Simulation summary

r2SCAN meta-GGA predicts that the (001) facet of cubic FeSe2 (Pa-3, no. 205) (5.7 Å thin film) (remark: doubtful: it includes the strain energy of another functional's geometry) has a surface energy γ of 0.93 J m-2. GGA-PBE predicts that the (0001) facet of A-type Sc2O3 (5.5 Å thin film) (remark: doubtful: it includes the strain energy of another functional's geometry) has a surface energy γ of 0.31 J m-2. GGA-PBEsol gives the (10-10) facet of hexagonal close-packed Y (6.2 Å thin film) a surface energy γ of 1.01 J m-2. GGA-PBEsol gives the (10-10) facet of delta′-NbN (P63/mmc, no. 194) (10.3 Å thin film) (remark: doubtful: it includes the strain energy of another functional's geometry) a surface energy γ of 2.54 J m-2. SevenNet-0 (machine-learned potential) gives the (0001) facet of rhombohedral GaAlO3 (R-3, no. 148) (4.4 Å thin film) a surface energy γ of 1.00 J m-2. RPBE predicts that the (010) facet of orthorhombic Ru4Nb3Ta (Cmmm, no. 65) (6.0 Å thin film) (remark: doubtful: it includes the strain energy of another functional's geometry) has a surface energy γ of 2.89 J m-2. GGA-PBE predicts that the (100) facet of tetragonal TiZrSr2O6 (I4/m, no. 87) (5.6 Å thin film) (remark: doubtful: it includes the strain energy of another functional's geometry) has a surface energy γ of 0.90 J m-2. r2SCAN meta-GGA predicts that the (100) surface of YNi2Si2 (I4/mmm) (7.9 Å film) (remark: doubtful: it includes the strain energy of another functional's geometry) has a surface energy γ of 1.94 J m-2.